Calculations on Mn5AgGe4 (P-3) with DFT-r2SCAN yield a density of 7.37 g/cm³, an energy above competing phases of 59 meV/atom, a cohesive energy of 3.55 eV/atom and a states at Fermi level of 0.39 per eV per atom.